Crystal & Space group & Theory & Distance between the nearest zirconium and titanium atoms [Å] \\
\hline
ZrTi & Pnma & DFT (r2SCAN) & 2.98 \\